| Crystal | Space group | Theory | Enthalpy of formation [eV/atom] | lab value |
|---|---|---|---|---|
| tetragonal CuThSbO | P4/nmm, #129 | r²SCAN | -1.9 | - |
| TcRu2B5 | P-6m2 | B3LYP | -0.4 | - |
| orthorhombic CoFe$_4$MnSi$_2$ | Pmm2, #25 | r²SCAN | -0.2 | - |
| rhombohedral LuRbS$_2$ | R-3m, #166 | r2SCAN+rVV10 | -2.1 | - |
| tetragonal dimagnesium titanate | P4$_1$22, #91 | r²SCAN | -3.2 | Mg2TiO4 (Fd-3m): formation enthalpy -2164 kJ/mol (298 K) |
| tetragonal BiIn$_6$TlCu$_2$ | P4mm, #99 | r²SCAN | 0.0 | - |
| MgSeI6 | P312 | optB86b-vdW | -0.4 | - |
| tetragonal NiCo$_2$Ti | P4/mmm, #123 | r²SCAN | -0.3 | - |
| tetragonal Pb$_2$OF$_2$ | P4$_2$/nmc, #137 | r2SCAN+rVV10 | -2.1 | - |
| YGe3 | Cmcm | r²SCAN | -0.5 | - |
| orthorhombic ScCuBaTe$_3$ | Cmcm, #63 | r2SCAN+rVV10 | -1.4 | - |
| rhombohedral Lu$_3$K$_4$SbSe$_8$ | R-3m, #166 | r2SCAN+rVV10 | -1.7 | - |
| hexagonal Th$_2$CN$_4$ | P6$_3$/mmc, #194 | r²SCAN | -1.5 | - |
| tetragonal PdP$_4$S$_4$ | P4$_2$/n, #86 | r2SCAN+rVV10 | -0.2 | - |
| cubic ZnHg | P2$_1$3, #198 | r²SCAN | 0.2 | - |
| tetragonal tin(IV) dichloride difluoride | I4/mmm, #139 | rev-vdW-DF2 | -1.8 | - |